DFT results

Calculations on Sr3US6 (space group R-3c, rhombohedral) (for T = 600 K) with r²SCAN+rVV10 yield a median free path (heat carriers) of 11 nm, a median speed (heat carriers) of 2.0 km/s and a median lifetime (heat carriers) of 3.9 ps. With r2SCAN meta-GGA, we obtain for ZnPtF6 (space group P-31c, trigonal) (for T = 300 K) a median free path (heat carriers) of 24 nm, a median speed (heat carriers) of 2.0 km/s and a median lifetime (heat carriers) of 11 ps.